DFT results

reaction Ru(CH2CHCH2)2(cod)* → Ru(CH2CHCH2)(cod)* + CH2CHCH2* on Ru(0001) precovered with 7.5 CO per nm², 1.59 nm² cell, cod: 1,5-cyclooctadiene; harmonic transition-state theory on r2SCAN+rVV10//rev-vdW-DF2 (remark: the same calculation in rev-vdW-DF2 missed its lab check on clean surfaces' barriers; the barrier may be too high, as the path starts above the reactants' lowest state; the saddle has no imaginary mode on a rigid slab; a lower path may have been missed; the saddle is mainly another motion than the bond's breaking; may be too fast, as any rise to the separated fragments isn't counted); log10 of the forward rate constant in s⁻¹ (200 °C) 5.4; log10 of the forward rate constant in s⁻¹ (300 °C) 6.8; log10 of the forward rate constant in s⁻¹ (400 °C) 7.7
reaction Al(N(CH3)2)(iPr-amd)* → Al(N(CH3)2)* + iPr-amd* on Al/Cu-terminated η2-CuAl(001) (axes b < c < a), iPr-amd: N,N'-diisopropylacetamidinate; harmonic transition-state theory on optB88-vdW//rev-vdW-DF2 (remark: the same calculation in rev-vdW-DF2 missed its lab check on barriers; the barrier may be too low, as DFT didn't follow the whole path; DFT didn't follow the whole path); log10 of the forward rate constant in s⁻¹ (200 °C) 2.7; log10 of the forward rate constant in s⁻¹ (300 °C) 4.3; log10 of the forward rate constant in s⁻¹ (400 °C) 5.5; log10 of the backward rate constant in s⁻¹ (300 °C, per site at unit coverages) 2.5
surface reaction Co(tmeda)Cl2(a) + SiH3(a) → Co(tmeda)Cl(a) + SiH3Cl(a) on a slab of Si-terminated CoSi2(111), tmeda: tetramethylethylenediamine; harmonic transition-state theory on RPBE//rev-vdW-DF2 (remark: only an estimate, as no saddle converged); log10 of the forward rate constant in s⁻¹ (200 °C, per site at unit coverages) 7.0; log10 of the forward rate constant in s⁻¹ (300 °C, per site at unit coverages) 7.8; log10 of the forward rate constant in s⁻¹ (400 °C, per site at unit coverages) 8.3
the reaction TaCp2(NH)* → TaCp2* + NH* on N-terminated ε-TaN(10-11); harmonic transition-state theory on rev-vdW-DF2 (remark: this method missed its lab check on barriers); log10 of the forward rate constant in s⁻¹ (200 °C) 4.2; log10 of the forward rate constant in s⁻¹ (300 °C) 5.7; log10 of the forward rate constant in s⁻¹ (400 °C) 6.9; log10 of the backward rate constant in s⁻¹ (300 °C, per site at unit coverages) 1.8
HCOOH* → COOH* + H* over Mo(110) carrying 1.1 PhMe/nm², slab cell with a surface area of 1.75 nm²; harmonic transition-state theory on rev-vdW-DF2 (remark: this method missed its lab check on clean surfaces' barriers; the barrier may be too high, as the path starts above the reactants' lowest state); log10 of the forward rate constant in s⁻¹ (200 °C) 10.9; log10 of the forward rate constant in s⁻¹ (300 °C) 11.4; log10 of the forward rate constant in s⁻¹ (400 °C) 11.7; log10 of the backward rate constant in s⁻¹ (300 °C, per site at unit coverages) 5.3
elementary step SiH3N(CH3)2* → SiH2N(CH3)2* + H* on the Ni/Si-terminated NiSi(111) surface precovered by 0.6 iPr-dad nm⁻², 1.54 nm² cell, iPr-dad: 1,4-diisopropyl-1,4-diazabutadiene; harmonic transition-state theory on RPBE//rev-vdW-DF2 (remark: an adsorbed state may be short-lived; may be too fast, as any rise to the separated fragments isn't counted); log10 of the forward rate constant in s⁻¹ (200 °C) 12.5; log10 of the forward rate constant in s⁻¹ (300 °C) 12.7; log10 of the forward rate constant in s⁻¹ (400 °C) 12.7
dissociation of adsorbed CCCHC(O)CO into adsorbed CCCHC(C)O and O on Rh(100); harmonic transition-state theory on rev-vdW-DF2 (remark: this method missed its lab check on barriers); log10 of the forward rate constant in s⁻¹ (200 °C) 1.4; log10 of the forward rate constant in s⁻¹ (300 °C) 3.4; log10 of the forward rate constant in s⁻¹ (400 °C) 4.8; log10 of the backward rate constant in s⁻¹ (300 °C, per site at unit coverages) 3.4
reaction Ni(CH3CH(CH2)CH3)(tmeda)Cl* + H* → Ni(tmeda)Cl* + CH3CH(CH3)CH3* on Al-terminated NiAl(100), tmeda: tetramethylethylenediamine; harmonic transition-state theory on r2SCAN+rVV10//rev-vdW-DF2 (remark: the same calculation in rev-vdW-DF2 missed its lab check on barriers; a lower path, on which other bonds change too, may exist; the barrier may be far too high, as the path may not begin at the reactant's lowest pose; only an estimate, as no saddle converged); log10 of the forward rate constant in s⁻¹ (200 °C, per site at unit coverages) 2.3; log10 of the forward rate constant in s⁻¹ (300 °C, per site at unit coverages) 4.2; log10 of the forward rate constant in s⁻¹ (400 °C, per site at unit coverages) 5.6; log10 of the backward rate constant in s⁻¹ (300 °C, per site at unit coverages) -19.4